amorphous 41.9Al2O3·52.9SiO2·5.1P2O5 / r²SCAN+rVV10 (remark: a learned potential made the glass; this method failed its lab check; its conductivities tend to be low) / Allen-Feldman thermal conductivity (100 K) 0.456 W/(m K) / Allen-Feldman thermal conductivity (150 K) 0.658 W/(m K) / Allen-Feldman thermal conductivity (200 K) 0.806 W/(m K) / Allen-Feldman thermal conductivity (250 K) 0.914 W/(m K) / Allen-Feldman thermal conductivity (400 K) 1.10 W/(m K) / Allen-Feldman thermal conductivity (500 K) 1.17 W/(m K)
amorphous Ge18As42Te40 / r²SCAN+rVV10 (remark: a learned potential made the glass; this method failed its lab check; its conductivities tend to be low) / Allen-Feldman thermal conductivity (600 K) 0.137 W/(m K)